Simulation summary

Calculations on Cr1 Ni2 O24 P6 V3 [P1, No. 1] with r2SCAN+U shifted to the HSE06 gap yield a calculated absorption edge offset above E_g of 0.01 eV, a photon energy at which the direct absorption coefficient reaches 10 μm⁻¹ of 1.52 eV, a direct contribution to the absorption coefficient at 589 nm of 1.2 per μm and a η_max of an ideal 0.5 μm thick solar cell (direct transitions only) of 23.6 %.

Calculations on Na5 O4 Tl1 [Pbca, No. 61] with r2SCAN shifted to the HSE06 gap yield a calculated absorption edge offset above E_g of 0.01 eV, a photon energy at which the direct absorption coefficient reaches 10 μm⁻¹ of 2.98 eV, a direct contribution to the absorption coefficient at 589 nm of 0.00 per μm and a η_max of an ideal 0.5 μm thick solar cell (direct transitions only) of 11.2 %.

Calculations on CsTlAgBr6 [C2] with r2SCAN+rVV10 shifted to the HSE06 gap yield a calculated absorption edge offset above E_g of 0.09 eV, a photon energy at which the direct absorption coefficient reaches 10 μm⁻¹ of 1.32 eV, a direct contribution to the absorption coefficient at 589 nm of 14 per μm and a η_max of an ideal 0.5 μm thick solar cell (direct transitions only) of 19.5 %.

Calculations on K3 O8 Pb1 Tl3 [R-3m, No. 166] with r2SCAN shifted to the HSE06 gap yield a calculated absorption edge offset above E_g of 0.68 eV, a photon energy at which the direct absorption coefficient reaches 10 μm⁻¹ of 3.37 eV, a direct contribution to the absorption coefficient at 589 nm of 0.00 per μm and a η_max of an ideal 0.5 μm thick solar cell (direct transitions only) of 7.8 %.

Calculations on Eu1 F1 Na1 Nb1 O6 Ti1 [Imma, No. 74] with r2SCAN shifted to the HSE06 gap yield a calculated absorption edge offset above E_g of 0.22 eV, a photon energy at which the direct absorption coefficient reaches 10 μm⁻¹ of 3.83 eV, a direct contribution to the absorption coefficient at 589 nm of 0.00 per μm and a η_max of an ideal 0.5 μm thick solar cell (direct transitions only) of 11.5 %.

Calculations on Ba2 Cu5 S6 Y1 [C2/m, No. 12] with r2SCAN shifted to the HSE06 gap yield a calculated absorption edge offset above E_g of 0.59 eV, a photon energy at which the direct absorption coefficient reaches 10 μm⁻¹ of 3.06 eV, a direct contribution to the absorption coefficient at 589 nm of 0.083 per μm and a η_max of an ideal 0.5 μm thick solar cell (direct transitions only) of 11.4 %.

With r2SCAN+U shifted to the HSE06 gap, we obtain for CaLa2CrO6 [P-1] a calculated absorption edge offset above E_g of 0.37 eV, a photon energy at which the direct absorption coefficient reaches 10 μm⁻¹ of 3.65 eV, a direct contribution to the absorption coefficient at 589 nm of 0.00 per μm and a η_max of an ideal 0.5 μm thick solar cell (direct transitions only) of 5.0 %.

Calculations on Cs2 Cu1 Nb1 Se4 [Fddd, No. 70] with r2SCAN+rVV10 shifted to the HSE06 gap yield a calculated absorption edge offset above E_g of 0.37 eV, a photon energy at which the direct absorption coefficient reaches 10 μm⁻¹ of 3.04 eV, a direct contribution to the absorption coefficient at 589 nm of 0.00 per μm and a η_max of an ideal 0.5 μm thick solar cell (direct transitions only) of 4.8 %.